First-principles data

Q: What does EV93 give for Pb3MoO6 (space group No. 12) (-3% biaxial strain parallel to (001))?
A: The computed bandgap energy is 1.2 eV.